formula  space group  method  result
Cu2NiLi(021) slab  Cmmm, #65  the study of adsorption in HSE06 (starting from r2SCAN's structures)  energy of adsorption of COOH from the Heyd–Scuseria–Ernzerhof (HSE06) functional -2.00 eV; HSE06 adsorption energy difference (COOH minus HCOO) 0.341 eV; energy of adsorption of HCOO from the Heyd–Scuseria–Ernzerhof (HSE06) functional -2.34 eV
AlZnAu(101) slab  Fddd, #70  the study of adsorption in HSE06 (starting from r2SCAN's structures)  energy of adsorption of COOH from the Heyd–Scuseria–Ernzerhof (HSE06) functional -1.00 eV